Simulation summary

[DFT-PBEsol] RbAgC2 in P4/mmm: elastic constant C33 = 287.2 GPa, elastic constant C44 = 1.83 GPa, Poisson's ratio (Hill average) = 0.292
[DFT (r2SCAN)] Sr4Pd8Bi3Sb in Fmm2, +1.5% biaxial strain in the (010) plane: density of states within about 0.4 eV of the Fermi level = 0.439 states/eV per atom, energy relative to the unstrained cell = 3.287 meV/atom, mean in-plane stress, positive in tension = 1.349 GPa
[rev-vdW-DF2] P2S3 in Pnma: formation energy = -0.15 eV per atom [lab value: P2S3 (phase not stated): formation enthalpy = -19.2 kcal/mol (relative to white phosphorus)]
[DFT-PBEsol] In4AlAsSb4 in R3m: density of states within about 0.2 eV of the Fermi level = 0.041 states/eV per atom